Q: What does r2SCAN+D4 give for H2S3 in Fdd2?
A: The lattice energy is 53.6 kJ/mol.

Task: estimate the r2SCAN+D4 result for C4H2ON3ClF6 in No. 14.
Answer: lattice energy 87.6 kJ/mol

Q: What does r2SCAN+D4 give for C2H4O2SeS in No. 7?
A: The lattice energy is 94.2 kJ/mol.